DFT results

Crystal & Symmetry & Case & Theory & Result \\
\hline
rhombohedral Si₃O₆I & R-3m & - & HSE06 & calculated band gap 2.91 eV \\
rhombohedral Mg₂Be₂ON₂ & R-3m & - & r2SCAN & volume 8.1 Å³/atom \\
triclinic AuRe₃Se₄ (011) & P-1 & - & r2SCAN+rVV10 & ionization energy 4.44 eV \\
rhombohedral Fe₂Co₄AlGe & R-3m & - & r2SCAN & shear modulus 114 GPa; Young's modulus 289 GPa \\
Fe4Be3Si & I4/mcm & - & PBEsol & density 6.14 g/cm³; energy above competing phases 104 meV/atom; states at Fermi level 0.58 per eV per atom \\
monoclinic MgZnScAlS₅ & Pm & - & optB86b-vdW & volume 21.3 Å³/atom \\
rhombohedral Ni₃Fe₂GeO₈ & R-3m & - & r2SCAN+U & bulk modulus 200 GPa \\
trigonal BaNi₄O₈ & P-3m1 & - & r2SCAN+U & net moment 0.00 μB/atom \\
Mn4Pt2Si & Pmmm & - & r2SCAN & shear modulus 64 GPa; Young's modulus 164 GPa \\
LiMnAl2 & Fm-3m & double counting: fixed, bands: pbesol, kelvin: 600 & PBEsol+DMFT at 600 K with a fixed double counting, paramagnetic & paramagnet's gap by DMFT 0.0 eV; lasting local moment by DMFT 2.57 μB; largest instantaneous local moment along one axis by DMFT 2.93 μB \\
monoclinic MgSb₅ & C2/m & - & r2SCAN+rVV10 & density 5.92 g/cm³; energy above competing phases 131 meV/atom; cohesive energy 2.64 eV/atom; states at Fermi level 0.31 per eV per atom \\
monoclinic WGa₉ & C2/m & - & r2SCAN & density 6.84 g/cm³; energy above competing phases 46 meV/atom; cohesive energy 3.35 eV/atom; states at Fermi level 0.19 per eV per atom \\
tetragonal Li₉ZnFe₁₀Se₁₂S₈ & I-4 & - & r2SCAN+U+rVV10 & shear modulus 15 GPa; Young's modulus 39 GPa \\
Cs3AgI2 & P-3m1 & - & r2SCAN & calculated band gap 2.36 eV \\
Au2Ga2SiO4 & P3 & - & r2SCAN & volume 14.3 Å³/atom \\
rhombohedral Al₃VO₇ & R3m & - & r2SCAN & energy of formation -3.00 eV/atom \\